{"formula": "Si atom migration along the coincidence-matched Ir(111)/TiN(111) heterointerface with N-terminated TiN", "case": "lattices matched 16:13 by surface cells, in-plane rotation 13.9°, TiN lattice strained to fit by 0.8% and 0.8%", "xc": "RPBE", "remark": "the same calculation in r2SCAN missed its lab check; an idealized interface", "migration energy of the Si–vacancy pair on Ir sites along [-101] [eV]": 2.18, "migration energy of the Si–vacancy pair on Ir sites along [1-21] [eV]": 2.18, "silicon interstitial or interstitialcy migration barrier in the [-101] direction [eV]": 1.48, "silicon interstitial or interstitialcy migration barrier in the [1-21] direction [eV]": 1.48}